DFT results

[PBEsol ΔSCF on r²SCAN+rVV10 geometries] a-SiO2 (4.1 OH/nm²), Cl atom (in Cl4Si2; bonded to Si; one of 4 alike) of the adsorbed product of the step O-H* + O-Si(SiCl3)Cl2* → (O)2Si(SiCl3)Cl* + HCl (earlier: Si2Cl6 binds at O-H and loses Cl as HCl; SiCl3 = trichlorosilyl), coverage 0.69 per nm² (remark: its lab check passed, but had no case like this; one small patch, and a learned potential made the glass; the surface is metastable, as it has a lower form; the product may have lower forms): BE(Cl 2p3/2) relative to E_vac of the surface prior to adsorption (single-line experimental calibration) = 205.67 eV
[HSE06 ΔSCF on r²SCAN+rVV10 geometries] amorphous InGaZnO4 with 6.9 OH per nm², Cl atom (in Cl4Ta; bonded to Ta) of reacted TaCl5 (split into Cl4Ta (on In and O) and Cl (on Ga)), coverage 0.86 per nm² (remark: its lab check passed, but had no case like this; one small patch, and a learned potential made the glass; the surface is metastable, as it has a lower form; other products may be lower): BE(Cl 2p3/2) relative to E_vac of the surface prior to adsorption (single-line experimental calibration) = 203.05 eV
[PBEsol ΔSCF on r²SCAN+rVV10 geometries] Mo(110)-(2×1) with 0.5 ML of O in threefold hollow sites, Cl atom (bonded to 3 Mo of the surface) of reacted HCl (split into Cl (on Mo) and H (on Mo)), coverage 0.89 per nm² (remark: other products may be lower): binding energy of the Cl 2p3/2 photoemission line (zero at the Fermi level, calibrated using one measured line) = 198.99 eV
[RPBE ΔSCF on r²SCAN+rVV10 geometries] bare RuAl(110), Cl atom (bonded to H, and to Ru of the surface) of intact adsorbed HCl, coverage 1.00 per nm² (remark: its lab check passed, but had no case like this; at best metastable, as a reacted form is lower): binding energy of the Cl 2p3/2 photoemission line (zero at the Fermi level, calibrated using one measured line) = 200.64 eV
[PBEsol ΔSCF on r²SCAN+rVV10 geometries] Si(100)-(2×1), with one NH2 and one H on each dimer, and every NH2 on the same side of the row, Cl atom (bonded to Si of the surface; accepting an H bond from N) of reacted SiH2Cl2 (split into ClH4NSi (with NH2 from the slab, with no bond to the surface) and Cl (on Si)), coverage 0.85 per nm² (remark: its lab check passed, but had no case like this; other products may be lower): BE(Cl 2p3/2) relative to E_vac of the surface prior to adsorption (single-line experimental calibration) = 203.38 eV
[r²SCAN ΔSCF on r²SCAN+rVV10 geometries] clean NiSi(010) surface (indexed in Pnma with b as the shortest axis), Cl atom (bonded to Si, and to Ni of the surface) of intact adsorbed Si2Cl6, coverage 0.89 per nm² (remark: its lab check passed, but had no case like this; the thin slab distorts; the surface is metastable, as it has a lower form; at best metastable, as a reacted form is lower): binding energy of the Cl 2p3/2 photoemission line (zero at the Fermi level, calibrated using one measured line) = 200.48 eV
[RPBE ΔSCF on r²SCAN+rVV10 geometries] bare C54-TiSi2(001), Cl atom (in ClMoO2; bonded to Mo, and to Ti of the surface) of reacted MoO2Cl2 (split into ClMoO2 (on Si and Ti) and Cl (on Ti)), coverage 0.64 per nm² (remark: its lab check passed, but had no case like this; the thin slab distorts; the surface is metastable, as it has a lower form; other products may be lower): binding energy of the Cl 2p3/2 photoemission line (zero at the Fermi level, calibrated using one measured line) = 199.15 eV
[HSE06 ΔSCF on r²SCAN+rVV10 geometries] pristine rutile SnO2(110), Cl atom (in Cl3Hf; bonded to Hf) of the adsorbed product of the step HfCl4 → HfCl3* + Cl*, coverage 0.78 per nm² (remark: its lab check passed, but had no case like this; the product may have lower forms): BE(Cl 2p3/2) relative to E_vac of the surface prior to adsorption (single-line experimental calibration) = 205.26 eV
[PBEsol ΔSCF on r²SCAN+rVV10 geometries] bare (111)-oriented copper surface, Cl atom (bonded to 3 Cu of the surface; one of 2 alike) of reacted SOCl2 (split into OS (on Cu) and 2 × Cl (on Cu)), coverage 1.14 per nm² (remark: other products may be lower): binding energy of the Cl 2p3/2 photoemission line (zero at the Fermi level, calibrated using one measured line) = 198.35 eV
[PBEsol ΔSCF on r²SCAN+rVV10 geometries] clean NiAl(110) surface, Cl atom (bonded to Al and 2 Ni of the surface) of reacted WCl6 (split into Cl4W (on Al and Ni) and 2 × Cl (on Al and Ni)), coverage 1.08 per nm² (remark: its lab check passed, but had no case like this; other products may be lower): binding energy of the Cl 2p3/2 photoemission line (zero at the Fermi level, calibrated using one measured line) = 199.07 eV
[RPBE ΔSCF on r²SCAN+rVV10 geometries] adsorbate-free (111) surface of CoSi2 with Si/Co/Si as its top three atomic layers, Cl atom (bonded to Si and Co of the surface) of reacted GeCl4 (split into Cl3Ge (on Co and Si) and Cl (on Co and Si)), coverage 0.91 per nm² (remark: its lab check passed, but had no case like this; other products may be lower): binding energy of the Cl 2p3/2 photoemission line (zero at the Fermi level, calibrated using one measured line) = 198.84 eV
[r²SCAN ΔSCF on r²SCAN+rVV10 geometries] amorphous Al2O3 with 7.2 OH per nm², Cl atom (bonded to Ge; Cl-Ge 2.13 Å; one of 3 alike) of intact adsorbed GeCl4, coverage 0.90 per nm² (remark: its lab check passed, but had no case like this; one small patch, and a learned potential made the glass; the surface is metastable, as it has a lower form; a bond of the surface opens): BE(Cl 2p3/2) relative to E_vac of the surface prior to adsorption (single-line experimental calibration) = 204.54 eV
[RPBE ΔSCF on r²SCAN+rVV10 geometries] (2×2)-O/Ru(0001) (0.25 ML, hcp hollow), Cl atom (bonded to Mo, and to Ru of the surface) of intact adsorbed MoOCl4, coverage 0.99 per nm² (remark: its lab check passed, but had no case like this; at best metastable, as a reacted form is lower): binding energy of the Cl 2p3/2 photoemission line (zero at the Fermi level, calibrated using one measured line) = 197.97 eV
[RPBE ΔSCF on r²SCAN+rVV10 geometries] Ir(111)-(2×2)-O (θ = 1/4, fcc sites), Cl atom (bonded to Ir of the surface) of reacted HCl (split into Cl (on Ir) and H (on Ir)), coverage 0.98 per nm² (remark: other products may be lower): binding energy of the Cl 2p3/2 photoemission line (zero at the Fermi level, calibrated using one measured line) = 196.98 eV
[r²SCAN ΔSCF on r²SCAN+rVV10 geometries] bare (111)-oriented rhodium surface, Cl atom (bonded to 3 Rh of the surface) of reacted SiMe3Cl (split into C2H6Si (on Rh), CH3 (on Rh) and Cl (on Rh)), coverage 1.01 per nm² (remark: its lab check passed, but had no case like this; other products may be lower): binding energy of the Cl 2p3/2 photoemission line (zero at the Fermi level, calibrated using one measured line) = 198.57 eV
[r²SCAN ΔSCF on r²SCAN+rVV10 geometries] bare (0001)-oriented cobalt surface, Cl atom (in AlCl; bonded to Al) of reacted AlCl3 (split into AlCl (on Co) and 2 × Cl (on Co)), coverage 1.19 per nm² (remark: its lab check passed, but had no case like this; other products may be lower): binding energy of the Cl 2p3/2 photoemission line (zero at the Fermi level, calibrated using one measured line) = 198.94 eV
[PBEsol ΔSCF on r²SCAN+rVV10 geometries] bare monoclinic ZrO2(-111), Cl atom (in Cl3Si; bonded to Si) of reacted SiCl4 (split into Cl3Si (on O and Zr) and Cl (on Zr)), coverage 0.75 per nm² (remark: its lab check passed, but had no case like this; other products may be lower): BE(Cl 2p3/2) relative to E_vac of the surface prior to adsorption (single-line experimental calibration) = 205.62 eV
[HSE06 ΔSCF on r²SCAN+rVV10 geometries] hydroxylated monoclinic HfO2(-111), with 2.3 terminal OH and 2.3 bridging OH per nm², Cl atom (bonded to Si; accepting an H bond from O) of intact adsorbed Si(nPr)Cl3, coverage 0.76 per nm² (remark: its lab check passed, but had no case like this; at best metastable, as a reacted form is lower): BE(Cl 2p3/2) relative to E_vac of the surface prior to adsorption (single-line experimental calibration) = 204.04 eV
[r²SCAN ΔSCF on r²SCAN+rVV10 geometries] AlN (0001) face with adsorbed fluorine (F/top-layer Al atomic ratio = 0.75), Cl atom (bonded to Hf, and to Al of the surface; one of 2 alike) of intact adsorbed HfCl4, coverage 1.00 per nm² (remark: its lab check passed, but had no case like this; the slab has an unscreened polarization field; the slab's own field lowers the top's lines by roughly 0.55 eV against the substrate's; a bond of the surface opens): BE(Cl 2p3/2) relative to E_vac of the surface prior to adsorption (single-line experimental calibration) = 205.64 eV
[HSE06 ΔSCF on r²SCAN+rVV10 geometries] GaAs(110) surface with every topmost Ga capped by one OH and every topmost As by one H, Cl atom (in Cl3Hf; bonded to Hf; Cl-Hf 2.43 Å; one of 2 alike) of the adsorbed product of the step O-H* + HfCl4 → O-HfCl3* + HCl, coverage 0.74 per nm² (remark: its lab check passed, but had no case like this; the surface is metastable, as it has a lower form; the product may have lower forms): BE(Cl 2p3/2) relative to E_vac of the surface prior to adsorption (single-line experimental calibration) = 203.29 eV
[RPBE ΔSCF on r²SCAN+rVV10 geometries] bare (110)-oriented tungsten surface, Cl atom (in Cl3Mo; bonded to Mo, and to 2 W of the surface) of the adsorbed product of the step MoCl4* → MoCl3* + Cl* (earlier: MoCl5 dissociates at its bond to Cl), coverage 0.88 per nm² (remark: its lab check passed, but had no case like this; the product may have lower forms): binding energy of the Cl 2p3/2 photoemission line (zero at the Fermi level, calibrated using one measured line) = 198.89 eV
[r²SCAN ΔSCF on r²SCAN+rVV10 geometries] a-Si3N4 with 4.3 NH2/nm² and 4.3 NH/nm², Cl atom (bonded to Al; one of 3 alike) of intact adsorbed AlCl3, coverage 0.86 per nm² (remark: its lab check passed, but had no case like this; one small patch, and a learned potential made the glass; the surface is metastable, as it has a lower form): BE(Cl 2p3/2) relative to E_vac of the surface prior to adsorption (single-line experimental calibration) = 203.01 eV
[HSE06 ΔSCF on r²SCAN+rVV10 geometries] clean Cu2O(111) surface, Cl atom (in Cl3Hf; bonded to Hf) of the adsorbed product of the step HfCl4 → HfCl3* + Cl*, coverage 0.81 per nm² (remark: its lab check passed, but had no case like this; another termination may be more stable; the surface is metastable, as it has a lower form; the product may have lower forms; less sure, as electrons probably drifted into a level that the hole pulls down): BE(Cl 2p3/2) relative to E_vac of the surface prior to adsorption (single-line experimental calibration) = 203.54 eV
[PBEsol ΔSCF on r²SCAN+rVV10 geometries] Ge(100)-(2×1) with one OH and one H coadsorbed on each dimer in a non-alternating arrangement along the row, Cl atom (no bond to the surface; accepting 2 H bonds from O) of reacted SiMe3Cl (split into C3H9Si (on O) and Cl (with no bond to the surface)), coverage 0.78 per nm² (remark: its lab check passed, but had no case like this; other products may be lower): BE(Cl 2p3/2) relative to E_vac of the surface prior to adsorption (single-line experimental calibration) = 202.36 eV
[HSE06 ΔSCF on r²SCAN+rVV10 geometries] bare bixbyite In2O3(111), Cl atom (in ClMoO2; bonded to Mo) of the adsorbed product of the step MoO2Cl2 → MoO2Cl* + Cl*, coverage 0.56 per nm² (remark: its lab check passed, but had no case like this; the product may have lower forms): BE(Cl 2p3/2) relative to E_vac of the surface prior to adsorption (single-line experimental calibration) = 205.32 eV
[HSE06 ΔSCF on r²SCAN+rVV10 geometries] hydroxylated MgO(111) surface with 13.1 bridging OH groups per nm², Cl atom (bonded to Ti; accepting an H bond from O; one of 4 alike) of intact adsorbed TiCl4, coverage 1.09 per nm² (remark: its lab check passed, but had no case like this; a bond of the surface opens): BE(Cl 2p3/2) relative to E_vac of the surface prior to adsorption (single-line experimental calibration) = 200.98 eV
[HSE06 ΔSCF on r²SCAN+rVV10 geometries] gaseous sulfuryl chloride (SO2Cl2), Cl atom (bonded to S; one of 2 alike), isolated molecule: Cl 2p3/2 XPS binding energy on the vacuum scale with single-line experimental calibration = 207.38 eV, Cl 2p3/2 core-level shift (CLS) from the line of Cl bound to H in gas-phase HCl = -0.01 eV